{"compound": "MgHf2O5", "space_group": "Cmcm", "method": "GGA-PBEsol", "remark": "doubtful", "hole effective mass (harmonic mean over directions) [m0]": 0.999}
{"compound": "Y2HfZrO7", "space_group": "Cm", "method": "GGA-PBEsol", "hole effective mass (harmonic mean over directions) [m0]": 1.708}
{"compound": "GaTaO4", "space_group": "Cmc21", "system": "-1% biaxial strain in the (010) plane", "method": "GGA-PBE", "remark": "doubtful", "hole effective mass (harmonic mean over directions) [m0]": 1.415}
{"compound": "LaScNb2O8", "space_group": "I-4", "system": "-1.5% uniaxial strain along [001]", "method": "mBJ", "hole effective mass (harmonic mean over directions) [m0]": 2.034}
{"compound": "Li2GaAlO4", "space_group": "C2/m", "method": "GGA-PBEsol", "remark": "doubtful", "hole effective mass (harmonic mean over directions) [m0]": 1.146}
{"compound": "SnGeTi2O8", "space_group": "P3", "method": "LDA", "remark": "doubtful", "hole effective mass (harmonic mean over directions) [m0]": 2.806}
{"compound": "ZrSi2O6", "space_group": "C222", "system": "+3.6% biaxial strain in the (001) plane, other dimensions held", "method": "r²SCAN", "remark": "doubtful", "hole effective mass (harmonic mean over directions) [m0]": 2.615}
{"compound": "Ba2SrTi3O9", "space_group": "P-3m1", "system": "-3% uniaxial strain along [11-20]", "method": "GGA-PBE", "remark": "doubtful", "hole effective mass (harmonic mean over directions) [m0]": 1.160}
{"compound": "Cd5S2Se2Te", "space_group": "I-4m2", "method": "PBEsol+D3", "hole effective mass (harmonic mean over directions) [m0]": 0.214, "polycrystalline shear modulus in the Voigt-Reuss-Hill approximation [GPa]": 12.86, "Young's modulus (Voigt–Reuss–Hill average) [GPa]": 36.18, "elastic modulus C11 [GPa]": 87.68, "elastic modulus C12 [GPa]": 47.92}
{"compound": "MoS2", "system": "nanosheet", "method": "GGA-PBEsol", "hole effective mass (harmonic mean over directions) [m0]": 0.568}
{"compound": "Sb3InS3Se3", "space_group": "R3m", "method": "r2SCAN+D4", "hole effective mass (harmonic mean over directions) [m0]": 0.477}
{"compound": "BaSrMoWO8", "space_group": "I-4", "method": "r²SCAN", "hole effective mass (harmonic mean over directions) [m0]": 2.774}
{"compound": "CdS", "space_group": "P3m1", "experiment": "CdS (P63mc): hole mass = 0.8 m_e (300 K)", "method": "GGA-PBEsol", "hole effective mass (harmonic mean over directions) [m0]": 0.285}
{"compound": "TiSiC2", "space_group": "P3m1", "method": "GGA-PBE", "hole effective mass (harmonic mean over directions) [m0]": 1.574}
{"compound": "ordered Ge1.5Sn1.5N4", "space_group": "R-3m", "system": "+1% biaxial strain in the (11-20) plane", "method": "rSCAN", "hole effective mass (harmonic mean over directions) [m0]": 0.713}
{"compound": "SnCdSSe", "space_group": "R3m", "method": "GGA-PBE", "hole effective mass (harmonic mean over directions) [m0]": 0.481}